formula	system	theory	remark	result
GaN (P63mc) with Be on 2.08% of the Ga sites (9.2×10²⁰ cm⁻³)	periodic array of neutral dopants, at the undoped r2SCAN lattice, no spin-orbit coupling	LAK on r2SCAN geometries	not checked against measurements	Fermi level below the valence band edge 0.127 eV; Fermi level below the conduction band edge 2.829 eV
2H-MoS2 (P63/mmc) with P on 1% of the S sites (3.7×10²⁰ cm⁻³)	bulk layered crystal, periodic array of neutral dopants, at the undoped r2SCAN+rVV10 lattice, no spin-orbit coupling	r2SCAN on r2SCAN+rVV10 geometries	not checked against measurements	Fermi level below the valence band edge (undoped host with as many holes in jellium) 0.240 eV
P63mc 4H-SiC with 2.78% Ga occupancy of the Si sublattice (1.3×10²¹ cm⁻³)	ordered array of neutral impurities on hexagonal (h) sites, 4 nearest-neighbor C, pure host's r2SCAN lattice, local symmetry 3m, spin-orbit coupling neglected	HSE06 on r2SCAN geometries	not checked against measurements; another form is close in energy, and other methods may prefer it	Fermi level below the valence band edge 0.187 eV; Fermi level below the conduction band edge 3.179 eV
c-Ge (Fd-3m) at a substitutional Tl doping level of 6.8×10²⁰ cm⁻³ (atomic fraction 1.56%)	regularly spaced neutral dopants, constrained to the pristine r2SCAN cell, no SO coupling, CBM assigned to the L point	LAK on r2SCAN geometries	not checked against measurements	Fermi level below the valence band edge 0.296 eV; Fermi level below the conduction band edge 0.919 eV